[r²SCAN+rVV10] lead sulfide in Cmcm, at p = 8 GPa: maximum distance from Pb to its first-shell neighbors = 2.879 Å, volume strain ε_V = -12.44 %